First-principles data

[r²SCAN+rVV10] low-cristobalite SiO2(101) (single-silanol coverage: 4.9 nm⁻²), band of the Si-O stretch of O bonded to Ge and Si (mixed with the bend of OH bonded to Ge; Ge-O stretch of O bonded to Ge and Si; 2 modes per cell) at the reacting site before the step Ge-O-H* + Hf(NMe2)4 → Ge-O-Hf(NMe2)3* + HNMe2 (earlier: GeCl4 binds at O-H and loses Cl as HCl, then H2O replaces the grafted group's Cl with OH, releasing HCl (three times)), A_cell = 1.6 nm²: bond length averaged over the stretching bonds = 1.601 angstrom, bond-projected interatomic force constant in Cartesian coordinates = 28.4 eV/Å², relative weight of the specified vibration in the band = 34 %
[DD-PBE0 on HSE06 geometries] monoclinic zirconium dioxide, Tc atom occupying a Zr lattice site (Tc_Zr), charge +2, spin 1/2, about C1 symmetry, nucleus: Tc with 7 O at 1.81 to 2.34 Å, part of the defect and with the most spin (remark: transition-metal guests' couplings missed their lab check; the orbital term is left out, and may be large): ⁹⁹Tc dipolar hyperfine constant b (A∥ = a + 2b) = 134 MHz